DFT results

formula & space group & case & theory & result \\
\hline
Rb3BP2 & C2/c & (110) surface, ending in RbP over Rb & r2SCAN+rVV10 & filled surface states above valence top 0.19 eV; empty surface states below conduction bottom 0.20 eV; tensile surface stress averaged over directions 0.1 N/m \\
Ge4Se3S & Pmn21 & (110) surface, ending in GeS over GeSe, from the bulk band edges & HSE06 & electron affinity 3.7 eV \\